[r²SCAN with HSE06's shift] a-Ge22P15Se32S31 (at.%) (remark: a learned potential made the glass): index of refraction at 1550 nm = 2.350
[r²SCAN with HSE06's shift] a-Ga30Ge14Te56 (at.%) (remark: a learned potential made the glass): index of refraction at 1550 nm = 3.754
[r²SCAN with HSE06's shift] a-Ag19Ge43Te38 (at.%) (remark: a learned potential made the glass): index of refraction at 1550 nm = 5.062
[r²SCAN with HSE06's shift] a-Ge27As15Sb26Se32 (at.%) (remark: a learned potential made the glass): index of refraction at 1550 nm = 4.310
[r²SCAN with HSE06's shift] a-Ge28Te60Se12 (at.%) (remark: a learned potential made the glass): index of refraction at 1550 nm = 4.119
[r²SCAN with HSE06's shift] a-Ge22As23Te42Se13 (at.%) (remark: a learned potential made the glass): index of refraction at 1550 nm = 3.932
[r²SCAN with HSE06's shift] a-Ge6Si6As31Se57 (at.%) (remark: a learned potential made the glass): index of refraction at 1550 nm = 2.668
[r²SCAN with HSE06's shift] a-Ge11As23Se66 (at.%) (remark: a learned potential made the glass): index of refraction at 1550 nm = 2.685
[r²SCAN with HSE06's shift] a-Ge50As17Se12S21 (at.%) (remark: a learned potential made the glass): index of refraction at 1550 nm = 3.987
[r²SCAN with HSE06's shift] a-Ga18As6Te76 (at.%) (remark: a learned potential made the glass): index of refraction at 1550 nm = 4.231
[r²SCAN with HSE06's shift] a-Ge22As26P14Se38 (at.%) (remark: a learned potential made the glass): index of refraction at 1550 nm = 3.162
[r²SCAN with HSE06's shift] a-Ge8Sb52Te40 (at.%) (remark: a learned potential made the glass): index of refraction at 1550 nm = 5.629
[r²SCAN with HSE06's shift] a-Ge20Sb20Te38S22 (at.%) (remark: a learned potential made the glass): index of refraction at 1550 nm = 3.762
[r²SCAN with HSE06's shift] amorphous Ge25As17Se44Te14 (remark: a learned potential made the glass): index of refraction at 1550 nm = 3.021
[r²SCAN with HSE06's shift] a-Ge20Si49Te31 (at.%) (remark: a learned potential made the glass): index of refraction at 1550 nm = 4.012
[r²SCAN with HSE06's shift] a-Ge9Sb23Te63Se5 (at.%) (remark: a learned potential made the glass): index of refraction at 1550 nm = 4.767